We ran r2SCAN on tetragonal Ti3AuZn2 (P4mm, #99) and found that its bulk modulus is 133 GPa.
When rhombohedral ordered InSe0.75S0.25 (R3m, #160) is calculated with rVV10, the bulk modulus is 29 GPa.
When monoclinic Zn2BN2Cl (C2/c, #15) is calculated with PBEsol, the bulk modulus is 91 GPa.
When trigonal In3Ga2AlN6 (P3m1, #156) is calculated with GFN1-xTB (tight binding), the bulk modulus is 87 GPa.
We ran PBEsol on Ni2Ir (P-6m2) and found that its bulk modulus is 268 GPa.
We ran PBEsol on Rh2ZnAl (P4/mmm) and found that its bulk modulus is 208 GPa.
We ran PBEsol on Th4N4Br3Cl (I4mm) and found that its bulk modulus is 69 GPa.
We ran HSE06 on hexagonal Ti4ZnInO2 (P-6m2, #187) and found that its bulk modulus is 154 GPa.
We ran PBEsol on rhombohedral CdY2PbO6 (R3, #146) and found that its bulk modulus is 132 GPa.
We ran r2SCAN+rVV10 on orthorhombic SnZnSeTe (Pmn2_1, #31) and found that its bulk modulus is 18 GPa.
We ran PBEsol on Pd2Zn3 (R-3m) and found that its bulk modulus is 144 GPa.
We ran PBEsol on Cu3SbTe3S (R3m) and found that its bulk modulus is 61 GPa.